DFT results

Formula & Symmetry & Theory & Remark & Transverse wave speed cT in a polycrystalline solid [km s⁻¹] & Debye temperature from elastic constants [K] \\
\hline
SnHfO3 & Pm-3m & MACE-MPA-0 (machine-learned potential) & - & 2.974 & 408.8 \\
Mn4Al4Si3Ge & I4mm & SevenNet-l3i5 (machine-learned potential) & - & 2.489 & 346.0 \\
Si3Ge11 & R3m & DFT (PBEsol) & - & 3.333 & 390.6 \\
Y2MnFe3Al4C2 & Fmmm & PET-OMat-S (machine-learned potential) & - & 4.455 & 609.9 \\
ordered Cu2ZnSiSe2.5S1.5 & P1 & PET-OMAD-S (machine-learned potential) & - & 2.521 & 312.3 \\
Ba3Sr3P3ICl2 & Cm & DFT (PBEsol) & - & 2.063 & 212.7 \\
HfZrCr3Mo & R3m & PET-OMat-S (machine-learned potential) & - & 2.612 & 348.0 \\
Al8PAs5Sb2 & R3m & DFT (PBEsol) & - & 3.131 & 359.6 \\
ordered AcLuTe1.5S1.5 & Cm & PET-MAD-S 1.6 (machine-learned potential) & - & 1.897 & 203.6 \\
NaAgNb6O16 & C2 & DFT (PBEsol) & - & 3.012 & 435.2 \\
Li3SbSeS3 & Cm & DFT (PBEsol) & - & 1.951 & 232.0 \\
Sn2HfSiO8 & Cmmm & DFT (PBEsol) & - & 3.923 & 583.9 \\
ordered YAl0.25Ga0.75O3 & P-1 & DFT (PBEsol) & - & 3.934 & 592.6 \\
Na2ZnSiSe2S2 & C2 & HSE06 hybrid DFT & doubtful: it relaxed to a cell whose proportions differ from the given one's by over 8% & 1.977 & 228.7 \\
Al4SnO8 & C2/m & DFT (PBEsol) & - & 4.525 & 682.6 \\
ordered Cs0.5K0.5SbO2 & C2 & SevenNet-l3i5+D3(BJ) (machine-learned potential) & doubtful: it relaxed to a cell whose proportions differ from the given one's by over 8% & 1.502 & 178.2 \\